DFT results

Formula; System; Theory; Remark; (+2/0) charge transition level above the VBM of Si0.75Ge0.25 [eV]
Ge dangling bond (backed by three Si) with added Cl near the interface of SiO2 on relaxed Si0.75Ge0.25(001); 0.6 Å deep in Si0.75Ge0.25, measured from interface 2; r2SCAN; "one site in one model; one charge is only metastable; a lower structure may be missing; the same calculation in HSE06 missed its lab check"; -1.15